First-principles data

Formula; Symmetry; System; Theory; Remark; Result; measured
α-Sb2O3; -; -; GGA-PBE; -; "density 5.00 g/cm3; E_compound − E_competing phases 5 meV/atom; E_coh 4.23 eV per atom"; "density = 5.58 g/cm³ (senarmontite); Sb2O3 (phase not stated): cohesive energy = 4.14 eV per atom (heats of formation)"
hexagonal Li-Lu-Pb compound LiLuPb; P6_3mc; -; r²SCAN; -; calculated band gap 0.00 eV; -
trigonal RbNi(SO4)2; P-3; -; r2SCAN+U; -; "density 3.38 g/cm3; E_compound − E_competing phases 49 meV/atom"; -
ZrAl3-type MgPd3; -; -; r²SCAN; -; "density 9.39 g/cm3; E_compound − E_competing phases -9 meV/atom; E_coh 3.97 eV per atom; N(E_F) 0.94 per eV per atom"; -
tetragonal CsReF4 (cesium rhenium fluoride); I4/mcm; -; HSE; -; calculated smallest direct band-gap energy E_g,dir 3.41 eV; -
K2CrBr4; Cmce; -; r2SCAN+rVV10 fit to orders; -; "magnon bandwidth from energy mapping 175 meV; Curie–Weiss temperature Θ_CW from exchange parameters fitted to magnetic orderings 676 K"; -
tetragonal MgBeGe (magnesium beryllium germanide); P4/nmm; -; r²SCAN; -; formation energy -0.06 eV per atom; -
PTeO4F; Cc; -; r²SCAN; -; formation energy -1.92 eV per atom; -
Cs2V4O11; C2/m; no spin; r2SCAN+U; -; density 2.41 g/cm3; -
monoclinic Ba8PdTe5O24; P2_1/m; -; r²SCAN; the magnetic order is undecided; "site magnetic moment (max.) 1.19 μB; net magnetization 0.00 T; FM stabilisation energy against the most favourable competing order -79 meV per magnetic atom"; -
triclinic (PH4)(PI2Cl)I; P1; -; r2SCAN+D4; -; mean atomic volume 24.8 Å^3/atom; -
Mg4ZnS5; R-3m; -; r2SCAN+rVV10; -; mean atomic volume 17.2 Å^3/atom; -